crystal, space group, case, experimental value, theory, remark, electron affinity (EA) [eV]
Cu2B2SeS3, C2, "(11-1) surface, ending in S over Cu, from the bulk band edges", -, r²SCAN, -, 3.39
Bi4MgO8, #2, "(001) facet, a half layer of Bi termination above Bi and O, from the bulk band edges", -, r²SCAN, -, 3.54
2H-SiC, P63mc, "(11-20) surface, ending in SiC over SiC, from the bulk band edges", "SiC (6H, P63mc): electron affinity = 3.8 eV", r²SCAN, -, 3.23
LiGaSi2O6, C2/c, "(100) surface, ending in O over O and Si, from the bulk band edges", -, HSE, -, 3.62
Au2O3, Fdd2, "(111) surface, ending in O over Au, from the bulk band edges", -, r²SCAN, -, 5.79
La2AgF8, C2/m, "(110) surface, ending in F over Ag, from the bulk band edges", -, HSE, -, 5.18
Ba2YCu5S6, #12, "(10-1) facet, Cu termination above 2 S, from the bulk band edges", -, r²SCAN, -, 3.77
CuInSiS4, #82, "(112) facet, 2 S termination above S, from the bulk band edges", -, r²SCAN, -, 4.55
Ca2ScTaO6, #11, "(010) facet, Ca2O2 termination above 2 O, from the bulk band edges", -, HSE, -, 0.25
TaMo2O6, #102, "(100) facet, 3 O termination above TaMo2, from the bulk band edges", -, r2SCAN+U, -, 5.27
Sr4Ga(CN2)N3, #14, "(001) facet, 2 Sr termination above N, from the bulk band edges", -, r²SCAN, -, 0.05
olivine-type CaYGaO4, #62, "(100) facet, GaO termination above 2 O, from the bulk band edges", -, r²SCAN, -, 2.66
Ba4CaS5, #166, "(10-17) facet, a half layer of S termination above Ba, S, Ba, S and Ca, from the bulk band edges", -, HSE, -, 2.07
Hg2GeO4, #70, "(100) facet, 2 O termination above Hg2Ge, from the bulk band edges", -, r²SCAN, -, 5.50
La2ZnSnO6, R-3, "(10-14) surface, ending in 2 O over La2ZnSnO2, from the bulk band edges", -, r²SCAN, -, 2.38
Ba4ZrN4, #2, "(011) facet, Ba termination above Ba and N, from the bulk band edges", -, r²SCAN, "The ionisation energy lies outside the usual range, so it may be wrong", 0.38
CsOH·3H2O, #14, "(100) facet, a half layer of H termination above a half layer of O, a half layer of H and 2 H, from the bulk band edges", -, r2SCAN+rVV10, -, 1.46
Sr4Te3Se, #13, "(010) facet, Sr2TeSe termination above Sr2Te2, from the bulk band edges", -, r2SCAN+rVV10, -, 2.42
Cu3AsS4, #31, "(010) facet, CuAsS2 termination above Cu2S2, from the bulk band edges", -, r²SCAN, -, 5.37
Gd5Y11O24, P1, "(01-1) surface, ending in Y3O3 over GdO3, from the bulk band edges", -, HSE, -, 0.23
Ag3CuIn4Te8, #81, "(001) facet, a half layer of AgIn termination above 2 Te, AgIn, 2 Te and CuIn, from the bulk band edges", -, r2SCAN+rVV10, -, 4.41
Cd2Sn2SbP3, #5, "(100) facet, a half layer of P termination above Cd, from the bulk band edges", -, r2SCAN+rVV10, -, 4.74
Cs2Ca3(SO4)4, #14, "(100) facet, O termination above SO2, from the bulk band edges", -, HSE, -, 1.27
CdZnTeSe, #160, "(11-20) facet, CdZnTeSe termination above CdZnTeSe, from the bulk band edges", -, HSE, -, 4.19
PtIn6Ga2O8, Fm-3m, "(331) surface, ending in In2O (out of In3GaO) over half a plane of O, 2 O, InGa (out of In3GaO) and Pt, from the bulk band edges", -, r²SCAN, -, 3.85
cubic potassium hexachlorotellurate, -, "(311) facet, Cl (out of KCl3) termination above KCl2 (out of KCl3) and Te, from the bulk band edges", -, HSE, -, 3.81
YAgW2O8, C2/m, "(010) surface, ending in Y over 2 O and W, from the bulk band edges", -, r²SCAN, -, 1.89
Cs2KFeF6 double perovskite, -, "(100) facet, KFeF4 termination above F, from the bulk band edges", -, HSE, -, 2.63
Dy2O3, P-3m1, "(10-11) surface, ending in half a plane of O over Dy, from the bulk band edges", -, r²SCAN, 4f levels left out, 1.52
AgHgPS4, #7, "(010) facet, S termination above HgS, from the bulk band edges", -, HSE, -, 3.99
SrCuAs, P63/mmc, "(10-12) surface, ending in CuAs over 2 Sr, from the bulk band edges", -, HSE, -, 2.57
SbSiSe3, R-3, "(0001) surface, ending in 3 Se over Si, from the bulk band edges", -, HSE, -, 4.27